* ScTiZn (space group P4/nmm): PET-OMAD-S (machine-learned potential) shear modulus (Hill average) 39.61 GPa, Young's modulus (Hill average) 102.2 GPa, elastic constant C11 113.8 GPa, elastic constant C12 55.45 GPa, elastic constant C13 71.77 GPa, elastic constant C33 109.4 GPa
* TaVNbRu (space group P4mm, #99): MACE-MPA-0 (machine-learned potential) shear modulus (Hill average) 69.90 GPa, Young's modulus (Hill average) 190.2 GPa, elastic constant C11 358.2 GPa, elastic constant C12 177.6 GPa, elastic constant C13 152.4 GPa, elastic constant C33 364.1 GPa
* MgY2Rh (space group P4/mmm): MACE-MPA-0 (machine-learned potential) shear modulus (Hill average) 24.59 GPa, Young's modulus (Hill average) 64.32 GPa, elastic constant C11 91.46 GPa, elastic constant C12 46.76 GPa, elastic constant C13 43.24 GPa, elastic constant C33 63.55 GPa
* In5B2AsSb6 (space group R3m, #160): PET-OMAD-S (machine-learned potential) shear modulus (Hill average) 19.82 GPa, Young's modulus (Hill average) 52.61 GPa, elastic constant C11 73.08 GPa, elastic constant C12 33.78 GPa, elastic constant C13 35.06 GPa, elastic constant C33 110.4 GPa
* BaZn2GeGa (space group I4mm, #107): SevenNet-0 (machine-learned potential) shear modulus (Hill average) 11.45 GPa, Young's modulus (Hill average) 31.64 GPa, elastic constant C11 61.46 GPa, elastic constant C12 31.19 GPa, elastic constant C13 38.60 GPa, elastic constant C33 60.57 GPa
* BaSbO3 (space group P-1, #2): SevenNet-l3i5 (machine-learned potential) shear modulus (Hill average) 38.15 GPa, Young's modulus (Hill average) 103.2 GPa, highest zone-centre vibration of the computed cell 548.2 cm⁻¹, Poisson's ratio (Hill average) 0.353, longitudinal speed of sound in a polycrystal 5.095 km/s, transverse speed of sound in a polycrystal 2.429 km/s
* MgSc2HfO6 (space group R3, #146): MACE-MPA-0 (machine-learned potential) shear modulus (Hill average) 78.30 GPa, Young's modulus (Hill average) 200.8 GPa, elastic constant C11 280.5 GPa, elastic constant C12 124.0 GPa, elastic constant C13 90.09 GPa, elastic constant C33 227.5 GPa
* LuC8 (space group P6/mmm, #191): MACE-MPA-0 (machine-learned potential) shear modulus (Hill average) 101.4 GPa, Young's modulus (Hill average) 266.8 GPa, elastic constant C11 743.9 GPa, elastic constant C12 131.9 GPa, elastic constant C13 76.53 GPa, elastic constant C33 309.3 GPa
* AgAlGeSe3S (space group P1, #1): MACE-MPA-0 (machine-learned potential) shear modulus (Hill average) 15.03 GPa, Young's modulus (Hill average) 38.80 GPa, highest zone-centre vibration of the computed cell 382.5 cm⁻¹, energy of mixing from AgAlGeSe4 and AgAlGeS4 in the I-4 structure 5.602 meV/atom, Poisson's ratio (Hill average) 0.291, longitudinal speed of sound in a polycrystal 3.381 km/s
* CsLiGeF6 (space group P312): PET-MAD-S 1.6 (machine-learned potential) shear modulus (Hill average) 13.42 GPa, Young's modulus (Hill average) 34.94 GPa, elastic constant C11 45.99 GPa, elastic constant C12 18.87 GPa, elastic constant C13 19.26 GPa, elastic constant C33 59.21 GPa
* In3Ge (space group I4/mmm): PET-OMat-S (machine-learned potential) (remark: doubtful: it relaxed to a cell whose proportions differ from the given one's by over 8%) shear modulus (Hill average) 14.13 GPa, Young's modulus (Hill average) 38.51 GPa, elastic constant C11 60.44 GPa, elastic constant C12 39.84 GPa, elastic constant C13 37.74 GPa, elastic constant C33 68.59 GPa
* Sc2InSe (space group R-3m, #166): PET-MAD-S 1.6 (machine-learned potential) shear modulus (Hill average) 38.05 GPa, Young's modulus (Hill average) 97.31 GPa, elastic constant C11 118.4 GPa, elastic constant C12 43.76 GPa, elastic constant C13 53.48 GPa, elastic constant C33 122.3 GPa
* CsClF (space group I4/mmm, #139): DFT-PBEsol shear modulus (Hill average) 8.13 GPa, Young's modulus (Hill average) 21.50 GPa, elastic constant C11 28.03 GPa, elastic constant C12 15.69 GPa, elastic constant C13 11.22 GPa
* LiCuHgPbTe4 (space group I-4): PET-MAD-S 1.6 (machine-learned potential) shear modulus (Hill average) 9.79 GPa, Young's modulus (Hill average) 26.75 GPa, highest zone-centre vibration of the computed cell 340.3 cm⁻¹, energy of mixing from Cu2HgPbTe4 and Li2HgPbTe4 in the I-42m structure -4.564 meV/atom, Poisson's ratio (Hill average) 0.366, longitudinal speed of sound in a polycrystal 2.712 km/s
* Li2TlGaS4 (space group I-4, #82): PET-OMAD-S+D3(BJ) (machine-learned potential) shear modulus (Hill average) 17.52 GPa, Young's modulus (Hill average) 46.48 GPa, elastic constant C11 56.65 GPa, elastic constant C12 34.97 GPa, elastic constant C13 39.17 GPa, elastic constant C33 64.25 GPa
* LiScSe2 (space group P-3m1, #164): PET-OMAD-S (machine-learned potential) shear modulus (Hill average) 30.00 GPa, Young's modulus (Hill average) 72.93 GPa, elastic constant C11 102.5 GPa, elastic constant C12 32.24 GPa, elastic constant C13 14.22 GPa, elastic constant C33 69.81 GPa
* magnesium hafnate (space group R3c, #161): DFT-r2SCAN shear modulus (Hill average) 101.6 GPa, Young's modulus (Hill average) 256.2 GPa, elastic constant C11 325.6 GPa, elastic constant C12 129.3 GPa, elastic constant C13 105.5 GPa
* YTi3B8 (space group P6/mmm, #191): PET-OMAD-S (machine-learned potential) shear modulus (Hill average) 208.8 GPa, Young's modulus (Hill average) 480.9 GPa, elastic constant C11 572.8 GPa, elastic constant C12 66.14 GPa, elastic constant C13 119.4 GPa, elastic constant C33 349.2 GPa
* RbNaTe (space group P4/nmm, #129): SevenNet-0 (machine-learned potential) (remark: doubtful: it relaxed to a cell whose proportions differ from the given one's by over 8%) shear modulus (Hill average) 6.50 GPa, Young's modulus (Hill average) 16.86 GPa, elastic constant C11 20.22 GPa, elastic constant C12 11.58 GPa, elastic constant C13 9.94 GPa, elastic constant C33 21.43 GPa
* LiCd2InTeSe3 (space group Cm, #8): PET-MAD-S 1.6+D3(BJ) (machine-learned potential) shear modulus (Hill average) 14.27 GPa, Young's modulus (Hill average) 38.13 GPa, highest zone-centre vibration of the computed cell 350.8 cm⁻¹, energy of mixing from LiCd2InTe4 and LiCd2InSe4 in the I-42m structure 8.021 meV/atom, Poisson's ratio (Hill average) 0.336, longitudinal speed of sound in a polycrystal 3.338 km/s
* Na2RuO2Cl4 (space group I4/mmm, #139): MACE-MPA-0 (machine-learned potential) shear modulus (Hill average) 9.49 GPa, Young's modulus (Hill average) 24.59 GPa, elastic constant C11 64.00 GPa, elastic constant C12 15.64 GPa, elastic constant C13 13.06 GPa, elastic constant C33 15.16 GPa
* Zn3Hg3Se2S4 (space group Cm, #8): Stillinger-Weber (force field) shear modulus (Hill average) 28.48 GPa, Young's modulus (Hill average) 75.60 GPa, Poisson's ratio (Hill average) 0.328, longitudinal speed of sound in a polycrystal 4.169 km/s, transverse speed of sound in a polycrystal 2.111 km/s, elastic Debye temperature 246.1 K
* Be5Sc (space group P6/mmm, #191): PET-OMAD-S (machine-learned potential) shear modulus (Hill average) 97.07 GPa, Young's modulus (Hill average) 220.9 GPa, elastic constant C11 199.5 GPa, elastic constant C12 57.13 GPa, elastic constant C13 39.50 GPa, elastic constant C33 244.8 GPa
* AgTlS (space group P-6m2, #187): DFT-PBEsol shear modulus (Hill average) 12.50 GPa, Young's modulus (Hill average) 34.51 GPa, Poisson's ratio (Hill average) 0.380, longitudinal speed of sound in a polycrystal 2.806 km/s, transverse speed of sound in a polycrystal 1.234 km/s, elastic Debye temperature 145.4 K
* NaLuPo2 (space group R-3m, #166): PET-MAD-S 1.6 (machine-learned potential) shear modulus (Hill average) 19.92 GPa, Young's modulus (Hill average) 49.18 GPa, elastic constant C11 71.75 GPa, elastic constant C12 19.22 GPa, elastic constant C13 15.19 GPa, elastic constant C33 43.73 GPa
* ZrNbF6 (space group Fm-3m, #225): DFT-PBEsol shear modulus (Hill average) 28.10 GPa, Young's modulus (Hill average) 77.21 GPa, elastic constant C11 265.6 GPa, elastic constant C12 20.32 GPa, elastic constant C44 3.19 GPa, Poisson's ratio (Hill average) 0.374
* ordered Ba0.75Ca0.25Se (space group Cmmm, #65): PET-OMat-S+D3(BJ) (machine-learned potential) shear modulus (Hill average) 23.67 GPa, Young's modulus (Hill average) 59.55 GPa, Poisson's ratio (Hill average) 0.258, longitudinal speed of sound in a polycrystal 3.901 km/s, transverse speed of sound in a polycrystal 2.227 km/s, elastic Debye temperature 228.8 K
* TiNbSi4 (space group F222, #22): PET-OMat-S (machine-learned potential) shear modulus (Hill average) 116.1 GPa, Young's modulus (Hill average) 279.4 GPa, Poisson's ratio (Hill average) 0.203, longitudinal speed of sound in a polycrystal 8.029 km/s, transverse speed of sound in a polycrystal 4.902 km/s, elastic Debye temperature 661.0 K
* FrRbK2OI2 (space group I4mm, #107): DFT-PBEsol shear modulus (Hill average) 5.27 GPa, Young's modulus (Hill average) 13.88 GPa, elastic constant C11 27.58 GPa, elastic constant C12 11.28 GPa, elastic constant C13 4.74 GPa
* AgReO4 (space group I-4): DFT-PBEsol shear modulus (Hill average) 0.95 GPa, Young's modulus (Hill average) 2.57 GPa, elastic constant C11 4.78 GPa, elastic constant C12 0.60 GPa, elastic constant C13 3.06 GPa
* Ba4Cd2Sb3P (space group Cm): PET-MAD-S 1.6 (machine-learned potential) shear modulus (Hill average) 16.96 GPa, Young's modulus (Hill average) 43.97 GPa, Poisson's ratio (Hill average) 0.297, longitudinal speed of sound in a polycrystal 3.298 km/s, transverse speed of sound in a polycrystal 1.773 km/s, elastic Debye temperature 178.4 K
* CsBeSb (space group P-6m2, #187): PET-OMAD-S (machine-learned potential) shear modulus (Hill average) 21.84 GPa, Young's modulus (Hill average) 52.68 GPa, elastic constant C11 79.96 GPa, elastic constant C12 17.84 GPa, elastic constant C13 8.24 GPa, elastic constant C33 49.86 GPa